First-principles data

| Crystal | Symmetry | System | Functional | Remark | Result |
|---|---|---|---|---|---|
| Al2Si2Sr3 | Immm | (011) slab, Sr termination above Si | DFT (r2SCAN) | - | work function 2.40 eV |
| BGO (Bi4Ge3O12) | - | (100) slab, half a layer of Ge termination above 2 O, from the bulk band edges | DFT (r2SCAN) | - | ionisation energy 6.55 eV |
| Al2AuPtTi2 | P-6m2 | (0001) slab, Ti termination above PtAl and, on the other side, AuAl termination above Ti | DFT (r2SCAN) | - | surface energy γ̄ (mean of top and bottom surfaces) 1.50 J/m2; mean tensile surface stress τ (in-plane average) 1.2 N/m |
| InAl7N8 | Cm | N on In's site, in equilibrium with the phases into which the crystal would decompose | r²SCAN with HSE06 band edges | - | formation energy in the +2 charge state with the Fermi level at the valence band maximum 3.14 eV; formation energy in the +1 charge state with the Fermi level at the valence band maximum 4.36 eV; formation energy in the 0 charge state with the Fermi level at the valence band maximum 6.79 eV; formation energy in the -1 charge state with the Fermi level at the valence band maximum 9.40 eV; formation energy in the -2 charge state with the Fermi level at the valence band maximum 13.16 eV |
| Mg2N3Ta | C2/m | point defect N_i | hybrid DFT (HSE06) | - | transition level ε(2+/+) measured from the VBM 0.65 eV; transition level ε(2+/+) measured down from the CBM 1.48 eV; transition level ε(+/−) measured from the VBM 1.28 eV; transition level ε(+/−) measured down from the CBM 0.85 eV |
| zincblende AsGa | - | N–vacancy pair moving on the As sublattice, -1 charge state | DFT (r2SCAN) | The lowest form's or the saddle's largest moves, in the smaller cell and then in HSE06, add up to over 0.8 Å, so HSE06's value is less sure | migration barrier in all three dimensions 2.15 eV; maximum E_saddle among steps that move the dopant 2.11 eV |
| Al4CoMn3 | P4/mmm | (100) slab, Mn3Co termination above 4 Al | DFT (r2SCAN) | - | work function 3.90 eV |
| AsLuO4 | I4_1/amd | (100) slab, O termination above LuAsO2, from the bulk band edges | hybrid DFT (HSE06) | - | electron affinity χ 3.23 eV |
| BaCaCrF7 | P2/c | (111) slab, 4 F termination above 3 F, from the bulk band edges | hybrid DFT (HSE06) | - | ionisation energy 8.17 eV |
| Ca2MnTaO6 | P21/m | (010) surface, ending in Ca2O2 over 2 O, from the bulk band edges | hybrid DFT (HSE06) | - | ionisation energy 4.21 eV |
| ordered CdSe0.25S0.75 | R3m | point defect Vac_Se, optimal growth conditions for forming the defect | r²SCAN+rVV10 with HSE06 band edges | further charges may be stable | formation energy for E_F in the middle of the band gap 0.94 eV |
| rutile GeO2 | - | point defect C_O, optimal growth conditions for forming the defect | r²SCAN with HSE06 band edges | further charges may be stable | formation energy in the 0 charge state with the Fermi level at the valence band maximum 4.88 eV; formation energy in the -1 charge state with the Fermi level at the valence band maximum 7.08 eV |
| TaTe2 | P6_3/mmc | layer: kind 2 of 2 | r²SCAN+rVV10 | - | exfoliation energy (E_exf) 24.0 meV/Å²; E_exfoliation 95 meV per atom; single-layer ionisation potential 5.25 eV |
| BCo4La | P6/mmm | (0001) slab, 3 Co termination above LaB2 and, on the other side, LaCo2 termination above 3 Co | DFT (r2SCAN) | - | surface energy γ̄ (mean of top and bottom surfaces) 1.80 J/m2; mean tensile surface stress τ (in-plane average) 0.4 N/m |
| NaGaH4 | Cmcm | (010) surface, ending in 2 H over NaGa | DFT (r2SCAN) | - | outward relaxation of surface H atoms relative to the slab center -0.01 Å |
| β-GeS2 | P21/c | F on S's site, site 4e at 0.22 0.04 0.38 | r²SCAN+rVV10 with HSE06 band edges | further charges may be stable | transition level ε(+/−) measured from the VBM 1.93 eV; transition level ε(+/−) measured down from the CBM 1.54 eV |